Simulation summary

Ga4SSe2Te3, sheet
functional: HSE06@PBE
remark: doubtful
valence band maximum below the vacuum level: 4.7 eV

Hf5N5O2 (space group C2/m)
functional: PBEsol
average volume per atom: 11 Å³ per atom

HfZr3O8 (space group P-42m), -3% biaxial strain in the (110) plane, other dimensions held
functional: PBEsol
computed bandgap energy: 4.0 eV

CdZnS2 (space group R3m), biaxially strained by -1.5% in the (10-10) plane
functional: HSE06@PBE
computed minimum direct energy gap: 2.389 eV

AgAs2 (space group I4/mmm)
functional: PBE
electronic density of states near the Fermi level (within about 0.2 eV): 0.325 states/eV per atom
average Fermi velocity: 10.03 10⁵ m/s
energy relative to the Pnnm phase: 93.72 meV per atom

TiNbN2 (space group P4/mmm), +2.4% biaxial strain in the (110) plane, other dimensions held
functional: LDA
electronic density of states near the Fermi level (within about 0.2 eV): 0.491 states/eV per atom
strain energy per atom: 27.99 meV per atom
average in-plane stress (tensile positive): 18.16 GPa

Cs3BiSbCl9 (space group P3m1)
functional: PBE
ρ: 3.408 g cm⁻³
average nearest-neighbour interatomic distance: 2.893 Å
lattice constant a: 7.850 Å
unit cell dimension c: 9.573 Å
average distance from the Cl site to the atoms in its nearest-neighbour shell: 2.712 Å

SrZrNi4P4 (space group C2/m), -1% biaxial strain in the (100) plane
functional: PET-OMat-S (machine-learned potential)
average volume per atom: 14 Å³ per atom

W2SSe3 (space group P-6m2), -3% uniaxial strain parallel to [11-20]
functional: PET-MAD-S 1.6+D3(BJ) (machine-learned potential)
average volume per atom: 20 Å³ per atom

Pb2YInSe5 (space group Cmc2_1)
functional: HSE06@PBE
computed bandgap energy: 1.9 eV

RbAuSe (space group Cmcm), biaxially strained by +4.5% in the (001) plane
functional: r2SCAN
strain energy per atom: 10.57 meV per atom
average in-plane stress (tensile positive): 1.030 GPa

ScTl2GaSe4 (space group P2/m)
functional: PET-OMat-S (machine-learned potential)
remark: without LO-TO splitting
top zone-centre optical mode: 245 cm^-1